A Zn atom (neighbours O at 1.93, 1.99, 2.00 and 2.24 Å; H at 1.70 Å; nearest metal Zn at 2.78 Å; 1.7 Å from the defect) at interstitial H (charge 0; as H on metal; nearest metals Zn at 1.7 Å, Zn at 1.7 Å, Zn at 2.6 Å, Zn at 3.3 Å and Ga at 3.4 Å) in amorphous In-Ga-Zn oxide (In:Ga:Zn = 1:3:6) was studied in HSE06 on r2SCAN geometries (remark: a learned potential made the glass; the structure isn't a minimum in HSE06; this form is never the stable one in HSE06), where its s-projected atomic spin population (PAW sphere) equals -0.015 electrons, its atomic p spin population (PAW sphere) equals -0.010 electrons and its l = 2 spin population in the atom's PAW augmentation sphere equals 0.070 electrons.

Within DFT (r2SCAN), an O atom (neighbours Ga at 1.80 Å (which has 3 O), In at 2.13 Å (6 O), In at 2.61 Å (6 O); 3.09 Å from the defect) at an O vacancy (charge +1; the missing O was bonded to 2 In and 2 Ga; nearest metals Ga at 1.8 Å, Ga at 1.9 Å, In at 2.2 Å, In at 2.4 Å and Ga at 3.5 Å) in non-crystalline In–Ga–Zn oxide with [In]:[Ga]:[Zn] = 3:2:1 (remark: a learned potential made the glass; this form is never the stable one in HSE06) is found to have a s-projected atomic spin population (PAW sphere) of 0.005 electrons and an atomic p spin population (PAW sphere) of 0.069 electrons.

Within HSE06 on r2SCAN geometries, a Zn atom (neighbours O at 1.92, 1.93, 1.99 and 2.01 Å; nearest metal Zn at 3.00 Å; 4.71 Å from the defect) at an O vacancy holding one H (charge 0; as H on metal; the missing O was bonded to 3 In and 1 Ga; nearest metals Ga at 1.9 Å, In at 2.3 Å, In at 2.5 Å, In at 2.8 Å and In at 2.9 Å) in low-density a-InGaZnO4 model with ρ = 5.53 g·cm⁻³ (remark: a learned potential made the glass; this form is never the stable one in HSE06) is found to have a s-projected atomic spin population (PAW sphere) of -0.001 electrons, an atomic p spin population (PAW sphere) of -0.001 electrons and a l = 2 spin population in the atom's PAW augmentation sphere of 0.001 electrons.

A Ga atom (neighbours O at 1.84, 1.86, 1.90, 1.97 and 2.24 Å; nearest metal Zn at 2.95 Å; 4.84 Å from the defect) at an O vacancy (charge +1; the missing O was bonded to 2 Ga and 1 Zn; nearest metals Ga at 1.7 Å, Zn at 2.0 Å, Ga at 2.6 Å, Zn at 3.4 Å and Ga at 3.5 Å) in amorphous In-Ga-Zn oxide (In:Ga:Zn = 1:2:1) was studied in HSE06 on r2SCAN geometries (remark: a learned potential made the glass; this form is never the stable one in HSE06), where its s-projected atomic spin population (PAW sphere) equals 0.005 electrons, its atomic p spin population (PAW sphere) equals 0.004 electrons and its l = 2 spin population in the atom's PAW augmentation sphere equals 0.001 electrons.

Within LAK on r2SCAN geometries, an H atom (neighbours Ga at 1.75 Å (which has 4 O), Ga at 1.78 Å (4 O); nearest O at 2.38 and 2.69 Å) at an O vacancy holding one H (charge 0; as H on metal; the missing O was bonded to 3 Ga; nearest metals Ga at 1.9 Å, Ga at 2.0 Å, Ga at 3.0 Å, Ga at 3.0 Å and Ga at 3.0 Å) in amorphous Ga2O3 (remark: a learned potential made the glass; this form is never the stable one in HSE06) is found to have a s-projected atomic spin population (PAW sphere) of 0.003 electrons.

Within HSE06 on r2SCAN geometries, a Ga atom (neighbours O at 1.87, 1.91, 1.96 and 2.02 Å; H at 1.75 Å; nearest metal Ga at 2.95 Å; 1.75 Å from the defect) at an O vacancy holding one H (charge 0; as H on metal; the missing O was bonded to 3 Ga; nearest metals Ga at 1.3 Å, Ga at 1.7 Å, Ga at 2.8 Å, Ga at 3.3 Å and Ga at 3.5 Å) in a-Ga-Zn-O (cation ratio Ga:Zn = 5:1) (remark: a learned potential made the glass; this form is never the stable one in HSE06) is found to have a s-projected atomic spin population (PAW sphere) of 0.041 electrons, an atomic p spin population (PAW sphere) of 0.042 electrons and a l = 2 spin population in the atom's PAW augmentation sphere of 0.011 electrons.

An In atom (neighbours O at 2.06, 2.08, 2.17, 2.20 and 2.22 Å; nearest metal Zn at 2.91 Å; 3.12 Å from the defect) at interstitial H (charge 0; as H on metal; nearest metals Zn at 1.8 Å, Zn at 1.8 Å, In at 3.0 Å, In at 3.1 Å and Zn at 3.2 Å) in a-In-Zn-O (cation ratio In:Zn = 1:2) was studied in LAK on r2SCAN geometries (remark: a learned potential made the glass; the structure isn't a minimum in HSE06; this form is never the stable one in HSE06), where its s-projected atomic spin population (PAW sphere) equals -0.001 electrons, its atomic p spin population (PAW sphere) equals -0.001 electrons and its l = 2 spin population in the atom's PAW augmentation sphere equals 0.000 electrons.

An In atom (neighbours O at 2.09, 2.10, 2.20 and 2.25 Å; nearest metal In at 3.17 Å; 2.09 Å from the defect) with the most spin in its sphere at an O vacancy (charge +1; the missing O was bonded to 3 In; nearest metals In at 2.1 Å, In at 2.5 Å, In at 2.6 Å, In at 3.1 Å and In at 3.3 Å) in a-In-Zn-O (cation ratio In:Zn = 5:1) was studied in HSE06 on r2SCAN geometries (remark: a learned potential made the glass; it may ionize in a larger cell; this form is never the stable one in HSE06), where its s-projected atomic spin population (PAW sphere) equals 0.132 electrons, its atomic p spin population (PAW sphere) equals 0.051 electrons and its l = 2 spin population in the atom's PAW augmentation sphere equals 0.004 electrons.

A Ga atom (neighbours O at 1.83, 1.85, 1.85 and 1.88 Å; nearest metal Ga at 2.81 Å; 2.61 Å from the defect) at interstitial H (charge 0; as H on metal; nearest metals Zn at 1.8 Å, Ga at 2.4 Å, Ga at 2.6 Å, Ga at 3.1 Å and Ga at 3.3 Å) in non-crystalline In–Ga–Zn oxide with [In]:[Ga]:[Zn] = 1:3:2 was studied in LAK on r2SCAN geometries (remark: a learned potential made the glass; this form is never the stable one in HSE06), where its s-projected atomic spin population (PAW sphere) equals -0.001 electrons, its atomic p spin population (PAW sphere) equals -0.002 electrons and its l = 2 spin population in the atom's PAW augmentation sphere equals 0.000 electrons.

An H atom (neighbours Zn at 1.77 Å (which has 3 O), Zn at 1.87 Å (4 O); nearest O at 2.51 and 2.60 Å) with the most spin in its sphere at interstitial H (charge 0; as H on metal; nearest metals Zn at 1.8 Å, Zn at 1.9 Å, Zn at 3.0 Å, Ga at 3.2 Å and Zn at 3.3 Å) in a-Ga-Zn-O (cation ratio Ga:Zn = 1:1) was studied in LAK on r2SCAN geometries (remark: a learned potential made the glass; the structure isn't a minimum in HSE06; this form is never the stable one in HSE06), where its s-projected atomic spin population (PAW sphere) equals 0.187 electrons.

A Zn atom (neighbours O at 1.95, 1.95 and 2.14 Å; nearest metal In at 2.77 Å; 1.69 Å from the defect) with the most spin in its sphere at an O vacancy (charge +1; the missing O was bonded to 1 In, 1 Ga and 1 Zn; nearest metals Zn at 1.7 Å, Ga at 2.0 Å, In at 2.2 Å, Ga at 2.8 Å and Zn at 3.5 Å) in non-crystalline In–Ga–Zn oxide with [In]:[Ga]:[Zn] = 2:1:1 was studied in HSE06 on r2SCAN geometries (remark: a learned potential made the glass; it may ionize in a larger cell; this form is never the stable one in HSE06), where its s-projected atomic spin population (PAW sphere) equals 0.107 electrons, its atomic p spin population (PAW sphere) equals 0.074 electrons and its l = 2 spin population in the atom's PAW augmentation sphere equals -0.006 electrons.

Within LAK on r2SCAN geometries, an In atom (neighbours O at 2.01, 2.10, 2.21, 2.23 and 2.28 Å; nearest metal Zn at 3.01 Å; 2.24 Å from the defect) at an O vacancy (charge +1; the missing O was bonded to 1 In, 1 Ga and 2 Zn; nearest metals Zn at 1.9 Å, Zn at 1.9 Å, In at 2.2 Å, Ga at 2.9 Å and Ga at 3.6 Å) in non-crystalline In–Ga–Zn oxide with [In]:[Ga]:[Zn] = 1:1:2 (remark: a learned potential made the glass; it may ionize in a larger cell; this form is never the stable one in HSE06) is found to have a s-projected atomic spin population (PAW sphere) of 0.004 electrons, an atomic p spin population (PAW sphere) of 0.009 electrons and a l = 2 spin population in the atom's PAW augmentation sphere of 0.009 electrons.